According to r2SCAN shifted to the HSE06 gap+SOC, PbYCuSe2S (Cmcm) has a theoretical onset above band gap of 0.30 eV, an onset of direct absorption at 10 per μm of 2.39 eV, a direct absorption at 589 nm of 0.00 per μm and an efficiency of an ideal solar cell 0.5 μm thick by direct absorption of 14.9 %.

According to r2SCAN+rVV10, C6H7ClO4S (P212121) has a quadrupole coupling size (Cl) of 69.0 MHz and a highest NQR line (Cl) of 34.6 MHz.